At the r2SCAN+rVV10 level, the reaction C5H9O2* + H2 → tBuCOOH + H* at a full inhibitor layer of pivalic acid (bound by tBuCOOH + OH* → C5H9O2* + H2O; 3.6 per nm²) on non-crystalline Al2O3 with 7.2 surface OH groups per square nanometer (1.11 nm² supercell) (remark: one patch of a glass that a learned potential made; the slab has a lower form) shows a Bader charge of the reacting Al atom at the transition state of 2.59 e.